First-principles data

crystal, symmetry, system, functional, remark, result
La₂AgSi, Fm3̄m, -, DFT (PBEsol), -, incompressibility 64 GPa
Nb5Fe, C2/m, on the lattice of Zr5Fe, DFT (r2SCAN), -, total magnetic moment per atom 0.13 μB per atom
LiScNbCoCu₂Al₃, Pm, -, DFT (PBEsol), without LO-TO splitting, highest Γ-point phonon frequency 373 cm^-1
Ti₄Pt₅Pd, P4/mmm, -, DFT (r2SCAN), -, density of states within about 0.2 eV of the Fermi energy 1.049 states/eV per atom